Compound & Space group & Theory & Elastic stiffness coefficient c11 [GPa] & Elastic stiffness coefficient c12 [GPa] & Elastic stiffness coefficient c13 [GPa] & Elastic stiffness coefficient c33 [GPa] & Elastic stiffness coefficient c44 [GPa] \\
\hline
PdNi2 & P63/mmc & EAM (force field) & 174.7 & 175.6 & 55.53 & 302.4 & 3.48 \\